the gas-phase dissociative electron attachment e⁻ + CH2SiH3 → SiH2CH2 + H⁻, parent molecule: silylmethyl radical / CCSD(T)//ωB97X-D3(BJ) (remark: not checked against measurements) / thermodynamic energy threshold E_thr at 0 K: 1.62 eV
amorphous SiO2 with 4.1×10¹⁴ OH/cm², reaction O-H* + Hf(NMe2)4 → O-Hf(NMe2)3* + HNMe2 (Hf(NMe2)4 = tetrakis(dimethylamido)hafnium) at a full inhibitor layer of butanoic acid (bound by nPrCOOH + OH* → C4H7O2* + H2O; 3.4 per nm²), A = 1.45 nm², P = 10 Pa / transition-state theory on r²SCAN+rVV10 (remark: not checked against measurements; an unconfirmed saddle; one patch of a glass that a learned potential made; the slab has a lower form; with estimated vibrations) / log10 of net reaction events per site per second at 150 °C, disregarding competing reactions: -10.2 / log10 of net reaction events per site per second at 250 °C, disregarding competing reactions: -9.2 / log10 of net reaction events per site per second at 350 °C, disregarding competing reactions: -8.6